DFT results

amorphous In-Zn mixed oxide with a molar In-to-Zn ratio of 1:3, O atom (neighbours Zn at 1.95 Å (which has 4 O), Zn at 1.97 Å (4 O), Zn at 2.08 Å (5 O), Zn at 2.12 Å (5 O)), defect-free, quenched sample 7, rearranged to a lower form, 1 eV broadening, energy scale calibrated to ZnO's measured peak / r²SCAN with a full core hole (remark: not checked against measurements; a learned potential made the glass) / σ_peak (O K-edge absorption, 1st of 2 peaks) 0.97 Mb / cross section at the 2nd of 2 maxima in the O K-edge NEXAFS 0.66 Mb